* GaN (P63mc), recoiling Ga atom, wurtzite structure, bonded to 4 N, 192-atom cell at 0 K, kicked about 3° off [10-10], 59° from pointing at a bonded neighbour, on a line that passes 0.6 Å from the N atom 3.7 Å ahead: r2SCAN molecular dynamics (remark: not checked against measurements; from the kinematics of one head-on collision with a free atom) threshold H ion energy for any lasting displacement damage 874 eV, threshold He ion energy for any lasting displacement damage 239 eV, threshold B ion energy for any lasting displacement damage 106 eV, threshold F ion energy for any lasting displacement damage 72.9 eV, threshold Ar ion energy for any lasting displacement damage 53.0 eV, threshold As ion energy for any lasting displacement damage 49.2 eV